{"formula": "tetragonal Co4Pd5In", "sg": "P4/mmm", "xc": "r²SCAN", "mean atomic volume [Å3/atom]": 14.2}
{"formula": "B2 MnPd", "case": "+2.4% biaxial strain parallel to (001), zero out-of-plane strain", "xc": "WC", "remark": "not the ground state", "M_orb for the most magnetic atomic species [Bohr magnetons]": 0.014, "mean in-plane stress σ_∥ (positive = tensile) [GPa]": 6.237}
{"formula": "cubic Ba2PtNiSe6", "sg": "Fm-3m", "xc": "r2SCAN-L", "mean atomic volume [Å3/atom]": 24.9}
{"formula": "tetragonal La2NiGa10", "sg": "I4/mmm", "case": "+3% biaxial strain parallel to (100), zero out-of-plane strain", "xc": "r²SCAN", "remark": "doubtful", "ΔE vs. the undeformed cell [meV per atom]": 16.05}
{"formula": "CoN", "sg": "Fm-3m", "xc": "r²SCAN", "density of electronic states g(E) within roughly 0.4 eV on either side of the Fermi level [states/eV per atom]": 0.926}
{"formula": "ST12 Si", "xc": "B1WC", "calculated bandgap energy [eV]": 1.86, "experiment": "Si (cubic, Fd-3m): band gap 1.11 eV"}
{"formula": "InGaPSb", "sg": "P3m1", "xc": "PBEsol", "density of electronic states g(E) within roughly 0.2 eV on either side of the Fermi level [states/eV per atom]": 0.166, "average Fermi velocity [10⁵ m/s]": 3.410}
{"formula": "rhombohedral Mg4Hg3Se3Te4", "sg": "R3m", "xc": "r²SCAN", "mass density [g cm⁻³]": 5.481, "average nearest-neighbor distance [angstrom]": 2.706, "a-axis lattice constant [angstrom]": 4.460, "lattice constant c [angstrom]": 76.29, "average distance from the Mg site to its 4 nearest neighbors [angstrom]": 2.699}
{"formula": "rhombohedral CaMnCl6", "sg": "R-3", "xc": "WC", "electron effective mass m* [m_e]": 2.99}
{"formula": "Cs3AgGe4", "sg": "Pmmn", "xc": "MACE-MPA-0 (machine-learned potential)", "formation energy per atom [eV atom⁻¹]": -0.20}
{"formula": "orthorhombic CCl2F3I", "sg": "Cmce", "xc": "r2SCAN+rVV10", "mean atomic volume [Å3/atom]": 20.4}
{"formula": "HfZrGe2As2", "sg": "P4mm", "xc": "LDA", "calculated bandgap energy [eV]": 0.00}
{"formula": "monoclinic Mo3S4Se2", "sg": "Cm", "case": "-1.5% biaxial strain parallel to (001)", "xc": "r2SCAN+D3(BJ)", "mean atomic volume [Å3/atom]": 18.3}
{"formula": "tetragonal NiPdAuZn3", "sg": "I4/mmm", "case": "+1.5% biaxial strain parallel to (110), zero out-of-plane strain", "xc": "HSE06", "density of electronic states g(E) within roughly 0.4 eV on either side of the Fermi level [states/eV per atom]": 0.240, "ΔE vs. the undeformed cell [meV per atom]": 5.839, "mean in-plane stress σ_∥ (positive = tensile) [GPa]": 4.320}
{"formula": "hexagonal Ru3Ge", "sg": "P6_3/mmc", "xc": "r²SCAN", "formation energy per atom [eV atom⁻¹]": 0.14}
{"formula": "monoclinic ordered ZrSe2.5S0.5", "sg": "Pm", "xc": "GAM", "electron effective mass m* [m_e]": 0.43}
{"formula": "monoclinic ordered Sn0.5Ge0.5C2", "sg": "Cm", "xc": "MS1", "density of electronic states g(E) within roughly 0.2 eV on either side of the Fermi level [states/eV per atom]": 0.173}
{"formula": "Mn2PtAl3", "sg": "Pmmm", "case": "spins 90° spiral", "xc": "HSE06", "remark": "doubtful: it includes the strain energy of another functional's geometry", "E − E(FM start) [meV per Mn atom]": -71.52}
{"formula": "orthorhombic ordered Mg0.25Cd0.25Zn0.5Te", "sg": "Amm2", "xc": "EV93", "hole effective mass (harmonic mean over directions) [m_e]": 0.309}
{"formula": "TaN", "sg": "P63/mmc", "xc": "LAK", "density of electronic states g(E) within roughly 0.2 eV on either side of the Fermi level [states/eV per atom]": 0.134}
{"formula": "orthorhombic Mg3TeSe2", "sg": "Immm", "xc": "LDA", "remark": "doubtful: it includes the strain energy of another functional's geometry", "formation energy per atom [eV atom⁻¹]": -1.11}
{"formula": "monoclinic Ni2AgS4", "sg": "P2/m", "case": "-0.8% biaxial strain parallel to (001)", "xc": "PET-OMat-S (machine-learned potential)", "mean atomic volume [Å3/atom]": 17.2}
{"formula": "C4H6N2S2Ge", "sg": "Pmmn", "xc": "SevenNet-l3i5+D3(BJ) (machine-learned potential)", "remark": "doubtful: it relaxed to a cell whose proportions differ from the given one's by over 8%", "mean atomic volume [Å3/atom]": 13.0}
{"formula": "tetragonal SrZrSb", "sg": "I4/mmm", "xc": "HSE06", "density of electronic states g(E) within roughly 0.2 eV on either side of the Fermi level [states/eV per atom]": 0.593}